r2SCAN ΔSCF on r2SCAN+rVV10 geometries run on bare Ru(0001), P atom (bonded to 3 Cl, and to Ru of the surface) of intact adsorbed PCl3, coverage 0.99 per nm² (remark: its lab check passed, but had no case like this; at best metastable, as a reacted form is lower) finished: BE(P 2p3/2) relative to the Fermi edge with single-line experimental calibration = 131.34 eV
HSE06 ΔSCF run on SiO2 on Si(001), added P atom (bonded to 1 O at 1.64 Å and 2 Si at 2.29 Å; 1.1 Å into the Si from the interface) at a Si dangling bond (backed by two Si and one O) with P in place of the Si (charge 0; 1.1 Å into the Si from the interface) in a stack (remark: atoms' shifts narrowly missed their lab check; one small model of the interface) finished: Si-VBM-referenced P 2p3/2 binding energy Eb with single-line calibration to experiment = 129.58 eV
HSE06 ΔSCF run on HfO2/Si(001) stack, added P atom (bonded to 1 O at 1.66 Å and 2 Si at 2.32 to 2.33 Å; 0.4 Å into the Si from the interface) at a Si dangling bond (backed by two Si and one O) with P in place of the Si (charge 0; 0.4 Å into the Si from the interface) in a stack (remark: atoms' shifts narrowly missed their lab check; one small model of the interface) finished: Si-VBM-referenced P 2p3/2 binding energy Eb with single-line calibration to experiment = 129.76 eV
PBEsol ΔSCF on HSE06 geometries run on model 3 of SiO2 on polar 4H-SiC surfaces, added P atom (bonded to 3 C at 1.89 to 1.92 Å; 0.5 Å into the 4H-SiC from the interface at the Si face (0001) of 4H-SiC) at a Si dangling bond (backed by three C) with P in place of the Si (charge 0; 0.5 Å into the 4H-SiC from the interface at the Si face (0001) of 4H-SiC) in a stack (remark: atoms' shifts narrowly missed their lab check; one small model of the interface) finished: P 2p3/2 core-electron binding energy (CEBE) from the 4H-SiC VBM, with one-line calibration to experiment = 129.17 eV